Task: estimate the r2SCAN ΔSCF on HSE06 geometries result for a Si atom (bonded to 1 O at 1.65 Å and 3 Si at 2.32 to 2.41 Å; 4.0 Å from the defect's centre; 2.7 Å into the Si from the interface) at a regular Si-Si bond with added H (charge -1; 1.6 Å into the Si from the interface) in a stack of SiO2 on Si(001) (model 2) (remark: atoms' shifts narrowly missed their lab check; one small model of the interface; the frozen core made Si's shifts 12% too large in test molecules).
Answer: core-level Si 2p binding-energy shift (relative to the same atom without the defect) -0.68 eV

Task: estimate the r2SCAN+rVV10 result for the etch step *RuO3 + *Cl → RuO3Cl(g) (the Ru is an adatom, and takes Cl from the terrace) on Ru(0001) at a terrace loading of 6.0 Cl/nm² (1.01 nm^2 surface supercell) (remark: the saddle may be that of another motion).
Answer: Ru-Cl distance at the transition state (a bond that the reaction forms) 2.71 Å, Ru-Cl distance at the transition state (a bond that the reaction breaks, shortest of 3) 2.35 Å, Ru-Cl distance at the transition state (a bond that the reaction breaks, longest of 3) 3.68 Å and lower bound on the transition state's imaginary frequency 50 cm-1

Q: What does ωB97M-V//r2SCAN+rVV10 give for C6H6 adsorbed on non-crystalline Si<sub>3</sub>N<sub>4</sub> with 4.3 surface NH<sub>2</sub> and 4.3 surface NH per square nanometer (simulation cell cross-section 1.16 nm²) (remark: not checked against measurements; one patch of a glass that a learned potential made; the slab has a lower form)?
A: The molecular adsorption energy (negative if bound) is -0.59 eV.

Q: What does rev-vdW-DF2 give for a single Co adatom supported on a WS<sub>2</sub> monolayer sheet (remark: the same calculation in r2SCAN+rVV10 missed its lab check on barriers)?
A: The hopping diffusion barrier in the easiest direction is 0.896 eV.

Task: estimate the RPBE//rev-vdW-DF2 result for the reaction Al(C2H5)2(hfac)* → Al(C2H5)2* + hfac* on Al-terminated θ-CuAl2(001) (hfac: hexafluoroacetylacetonate) (remark: the barrier may be too low, as DFT didn't follow the whole path; DFT didn't follow the whole path).
Answer: activation barrier from the adsorbed reactant 1.06 eV and energy of the transition state relative to the gas-phase reactant 0.52 eV

Task: estimate the transition-state theory on r2SCAN+rVV10 result for H2 adsorbed on amorphous MoO3 with 4.1 OH per nm² (a model of molybdenum's native oxide), carrying the product of Mo(CO)6 → Mo(CO)5* + CO (simulation cell cross-section 1.46 nm²) (remark: not checked against measurements; one patch of a glass that a learned potential made; the precursor's own reaction is doubtful).
Answer: log10 of the rate constant of molecular desorption in s⁻¹ (350 °C) 13.1 and log10 of the rate constant of molecular desorption in s⁻¹ (450 °C) 13.1

Q: What does HSE06 give for As on the Al site in monoclinic YAl<sub>3</sub>N<sub>4</sub> (space group Cm, monoclinic) (ordered alloy, Wyckoff position 2a, coordinated by 4 N at an average distance of 1.96 Å, chemical potentials referenced to the elemental phases) (remark: not checked against measurements)?
A: The formation energy with Fermi level at valence band top (charge -4) is 17.19 eV.

Task: estimate the HSE06-D3(BJ)//r2SCAN+rVV10 result for HfCl4 adsorbed on a full inhibitor layer of trimethoxy(propyl)silane (bound by Si(nPr)(OMe)3 + H* → SiC5H13O2* + CH4O; 2.3 per nm²) on hydroxylated monoclinic ZrO2(-111), with 4.5 bridging OH per nm² (1.33 nm² cell) (remark: not checked against measurements; includes a rearrangement of the surface).
Answer: molecular adsorption energy (negative if bound) -0.56 eV

Task: estimate the r2SCAN on HSE06 geometries result for a native Si interstitial in 4H-carborundum (4H polytype, charge +3, spin 1/2, about C3v symmetry, nucleus: Si with 3 C at 1.83 Å and 6 Si at 2.36 to 2.37 Å, part of the defect and with the most spin) (remark: this charge is never the stable one).
Answer: net spin on the atom (in its Voronoi cell) 0.344 electrons

Q: What does transition-state theory on r2SCAN+rVV10 give for the reaction O-H* + (O)2BCl* → (O)3B* + HCl (later ligand exchange; following O-H* + BCl3 → O-BCl2* + HCl and then O-H* + O-BCl2* → (O)2BCl* + HCl; the grafted B is bonded to two O of the surface) on non-crystalline SiO<sub>2</sub> with 4.1 surface OH per nm² (periodic surface cell, 1.45 nm²) (remark: this method missed its lab check on barriers; may be largely strain; one patch of a glass that a learned potential made)?
A: The log10 of the rate constant of crossing the barrier in s⁻¹ (from the start of the path, 100 °C) is -11.1, the log10 of the rate constant of crossing the barrier in s⁻¹ (from the start of the path, 200 °C) is -6.2, the log10 of the rate constant of crossing the barrier in s⁻¹ (from the start of the path, 300 °C) is -3.0 and the log10 of the rate constant of crossing the barrier in s⁻¹ (from the start of the path, 400 °C) is -0.7.

Q: What does HSE06 give for interstitial O near the interface of amorphous HfO2 on amorphous In3GaZn2O8 (0.9 Å into the amorphous HfO2 from interface 1, bonded to 2 Hf + 1 O at charge +1, bonded to 1 Hf + 1 In + 1 Zn at charge -2) (remark: one site in one model; this method missed its lab check; includes rebonding)?
A: The mass-weighted displacement ΔQ between the charge states (0/-2) is 14.6 amu^½ Å.

Task: estimate the r2SCAN+rVV10 result for single-layer MoS<sub>2</sub> after substitution of 2.9 S/nm² by F (1.40 nm^2 surface supercell).
Answer: shift of the vacuum level from the unmodified surface (against the potential deep in the slab) 0.12 eV

Task: estimate the r2SCAN+rVV10//rev-vdW-DF2 result for the reaction C2H4* → 2 CH2* on Al-terminated γ-TiAl(110) (remark: the same calculation in rev-vdW-DF2 missed its lab check; the slab's lower magnetic state isn't used).
Answer: activation barrier from the adsorbed reactant 0.98 eV and energy of the transition state relative to the gas-phase reactant 0.56 eV

Task: estimate the r2SCAN result for a Zn atom (with a share of the trapped electrons; neighbours O at 1.98, 2.17 and 2.20 Å; nearest metal In at 2.58 Å; 1.57 Å from the defect) at an O vacancy holding one H (charge -1; as H on metal; the missing O was bonded to 1 In, 1 Ga and 1 Zn; nearest metals Zn at 1.6 Å, In at 2.0 Å, Ga at 2.5 Å, Zn at 3.1 Å and Zn at 3.5 Å) in a-InGaZnO<sub>4</sub> (cooling rate 270 K/ps) (remark: a learned potential made the glass; it may ionize in a larger cell; metals trap two of the electrons, and in HSE06 such forms are almost never as stable as charge +1; includes a lasting rearrangement of the glass).
Answer: gain of s electrons in the atom's sphere (relative to the same atom without the defect) 0.10

Q: What does r2SCAN-D4//ωB97X-D3(BJ) give for the gas-phase ion-pair formation e⁻ + ZnMe(NCO) → Zn(NCO)⁻ + CH3⁺ + e⁻ (remark: not checked against measurements)?
A: The thermochemical threshold energy at 0 K is 11.13 eV.

Task: estimate the r2SCAN ΔSCF on r2SCAN+rVV10 geometries result for an Al atom (bonded to 3 N, and to Ni of the surface) of intact adsorbed Al(NMe2)3 on pristine NiAl (110) facet (surface coverage 1.08 nm⁻²) (remark: not checked against measurements).
Answer: core-level Al 2p3/2 binding-energy shift (relative to Al bonded to 3 N in gaseous Al(NMe2)3, after adding the adsorbate-free surface's work function) -0.93 eV, initial-state part of the Al 2p3/2 shift (relative to Al bonded to 3 N in gaseous Al(NMe2)3, after adding the adsorbate-free surface's work function) 1.52 eV and final-state (screening) part of the Al 2p3/2 shift (relative to Al bonded to 3 N in gaseous Al(NMe2)3, after adding the adsorbate-free surface's work function) -2.45 eV